Computed values

Q: What does r²SCAN give for Ge1 N2 Sc3 (P63/mmc) (under 3 GPa pressure)?
A: The computed VBM–CBM gap is 0.00 eV.

Task: estimate the HSE06 result for Ag2 Hg1 S3 Si1 Te1 (Cm) ((010)-plane biaxial strain: -1%).
Answer: computed VBM–CBM gap 1.17 eV

Q: What does HSE06 give for Fe1 V3 (Pm-3n)?
A: The computed VBM–CBM gap is 0.00 eV.

Q: What does PBEsol give for hexagonal Gd2O3 (P-3m1)?
A: The computed VBM–CBM gap is 3.00 eV.
Experimentally, Gd2O3 (bixbyite, Ia-3) has a band gap of 5.3 eV.

Q: What does PBEsol give for Al2 B1 In1 N4 (Cm)?
A: The computed VBM–CBM gap is 2.01 eV.

Task: estimate the HSE06+D3 result for BiSF (P3m1) (remark: doubtful: it relaxed to a cell whose proportions differ from the given one's by over 8%).
Answer: computed VBM–CBM gap 2.27 eV

Q: What does LAK give for Ge4 In3 O14 Y1 (R-3m)?
A: The computed VBM–CBM gap is 2.82 eV.

Task: estimate the WC result for Ag8 Pb1 (I4/mmm).
Answer: computed VBM–CBM gap 0.00 eV